First-principles data

DFT-PBE gives rhombohedral ZnNiLa₂S₆ (space group R-3) ((0001) biaxial strain, ε = +1%) a density of states at the Fermi level of 0.466 states/eV per atom, a strain-induced change in total energy of 1.455 meV/atom and an average in-plane stress (tensile positive) of 1.186 GPa.
PBE+SOC predicts that rhombohedral ZnSiPSb (space group R3m) has a density of states at the Fermi level of 0.568 states/eV per atom and a mean Fermi velocity ⟨v_F⟩ of 4.310 10⁵ m/s.